Within r2SCAN+rVV10, Ti2SnSe6 in C2/m is found to have a ρ of 5.215 g/cm3, a nearest-neighbor distance averaged over all atoms of 2.562 Å, an a of 16.43 Å, a lattice parameter b of 3.658 Å, a c-axis lattice parameter of 7.559 Å and an angle between the a and c axes of the conventional cell of 105.3 deg.
Within PBEsol, calcium hexafluorotitanate in No. 225 ((001)-plane biaxial strain: +2%) is found to have a computed electronic band gap of 4.75 eV.
Within PET-MAD-S 1.6 (machine-learned potential), YScS in No. 129 is found to have a mean atomic volume of 20.8 Å^3/atom.
Sr2RuPdZn in No. 44 was studied in MACE-MPA-0 (machine-learned potential), where its G_VRH equals 23.98 GPa, its aggregate Young's modulus Y (VRH) equals 62.44 GPa, its νH equals 0.302, its polycrystalline P-wave velocity equals 3.680 km/s, its polycrystalline transverse sound velocity equals 1.961 km/s and its Debye temperature derived from elastic moduli equals 226.6 K.
FeSbP in No. 31 was studied in SevenNet-l3i5 (machine-learned potential), where its lowest optical phonon frequency at Γ (imaginary shown as negative) equals 83.48 1/cm.
Nb4Cr in No. 87 was studied in PET-OMat-S (machine-learned potential), where its lowest optical phonon frequency at Γ (imaginary shown as negative) equals 131.7 1/cm.
ScNiCuAl in No. 164 was studied in TM, where its electronic DOS in a window of about ±0.2 eV centered on the Fermi energy equals 0.604 states/eV per atom.
ZrNbAg12Sb2 in No. 139 (lattice parameters set to ZrNbPd12Sb2 values) was studied in PET-OMat-S (machine-learned potential), where its elastic modulus C44 equals 77.19 GPa and its νH equals 0.401.
Experimentally, NiTi (CsCl type (B2), Pm-3m) at ambient pressure has a = 3.013 Å. Experimentally, NiTi (high-temperature phase, Pm-3m) at ambient pressure has a density of 6.45 g/cm³ (Nitinol, near-equiatomic). Within r2SCAN, NiTi austenite (at a pressure of 4 GPa) is found to have an a of 2.967 Å, a ρ of 6.773 g/cm3, a nearest-neighbor distance averaged over all atoms of 2.570 Å, a d_min(Ti–first shell) of 2.570 Å, a longest Ti bond length in the first coordination shell of 2.570 Å and a volumetric strain of -2.181 %.
Y2Si2O7 in P21/m (-1% biaxial strain in the (010) plane) was studied in PBEsol, where its elastic strain energy equals 1.532 meV atom⁻¹ and its average of the two in-plane principal stresses (tension taken as positive) equals -1.720 GPa.
CuTlS2 in No. 115 was studied in BEEF-vdW, where its computed electronic band gap equals 0.00 eV.
TaNb3Co2Si4 in No. 5 was studied in PBEsol, where its B0 equals 226 GPa.